Calculated properties

At the BLYP+D3 level, ordered Mg$_{0.5}$Zn$_{0.5}$Se (space group Pca2$_{1}$, orthorhombic) (2 + 2 superlattice) shows a cell volume per atom of 25 Å3/atom.
According to PET-OMat-S (machine-learned potential), ordered Zr$_{0.5}$Ti$_{0.5}$Si (space group P2$_{1}$/m, monoclinic) has a cell volume per atom of 16 Å3/atom.
According to MACE-MPA-0 (machine-learned potential), ordered KCl$_{0.5}$I$_{0.5}$ (space group R$\bar{3}$m, rhombohedral) has a cell volume per atom of 39 Å3/atom.
According to PBEsol, Mg$_{3}$Sb$_{2}$As$_{4}$ (space group P$\bar{4}$3m, cubic) has a cell volume per atom of 28 Å3/atom.